{"compound": "SiC", "space_group": "F-43m", "system": "Ta on Si's site at the C core of the Lomer edge dislocation, Burgers vector 1/2⟨110⟩, line along ⟨110⟩, glide plane (001), core structure: 5/7 ring, one defect per 12.3 Å of line", "method": "r2SCAN", "remark": "this method missed its lab check in Si; the crystal between the cell's cores is strongly sheared", "binding energy to the dislocation (positive if they attract, charge +1) [eV]": 1.33}